DFT results

formula & symmetry & system & functional & remark & result \\
\hline
Hg3ZnSe2Te2 & R3m & - & PET-OMat-S (machine-learned potential) & - & elastic tensor component C44 12.91 GPa; Poisson's ratio (Voigt–Reuss–Hill average) 0.332; polycrystalline longitudinal sound velocity 2.884 km/s; speed of sound (shear waves, polycrystal) 1.447 km/s; θ_D^el 152.2 K \\
Fe9Co2Pd & P4/mmm & - & LDA & without LO-TO splitting & maximum zone-center phonon frequency (no LO-TO splitting) 324 cm-1 \\
LuGaB2O6 & No. 148 & +1.5% (0001) biaxial strain & GGA-PBEsol & - & calculated bandgap energy 4.69 eV \\
Mg2Ti2Ir2InAl & No. 115 & - & MVS & doubtful & effective mass of electrons 1.00 mₑ \\
Cs4CuAuAs2 & C2/m & - & GGA-PBEsol & - & ΔH_f -0.40 eV/atom \\
C9H9ClO3 & No. 4 & pressurized to 1.5 GPa & r²SCAN+D3(BJ) & - & volume change -9.184 % \\
TlSnSbBr6 & No. 149 & - & HSE & - & mean atomic volume 39.3 Å³ per atom \\
calcium palladium gallium germanide Ca3PdGa3Ge2 & No. 189 & - & GGA-PBEsol & - & DOS near E_F (about ±0.2 eV) 0.308 states/eV per atom \\
WRu3CoSi5 & P4mm & +2.4% biaxial strain in the (001) plane & r²SCAN & - & mean atomic volume 12.7 Å³ per atom \\
intermetallic Ni2AgSn & No. 40 & pressurized to 4 GPa & LDA & - & DOS near E_F (about ±0.2 eV) 0.636 states/eV per atom \\
Nb4Ta3Mo2 & P-3m1 & - & MS1 & doubtful & DOS near E_F (about ±0.2 eV) 0.984 states/eV per atom \\
Al5N2PAs2 & No. 160 & R3m atomic arrangement with 30% mixed pairs & MACE-MPA-0 (machine-learned potential) & - & ΔH_f -0.58 eV/atom \\